cubic BN (F-43m) doped with Si on 1.56% of the B sites (1.3×10²¹ cm⁻³), neutral dopants in a periodic supercell, undoped r2SCAN lattice parameters, without SOC by LAK on r²SCAN geometries (remark: not checked against measurements) → number of free electrons per dopant 1
molybdenum phosphide in P6̄m2, substitutional bismuth impurity at the phosphorus site (Bi_P) by optB86b-vdW on r²SCAN geometries (remark: not checked against measurements) → solution energy (against bulk Bi and bulk P) 4.52 eV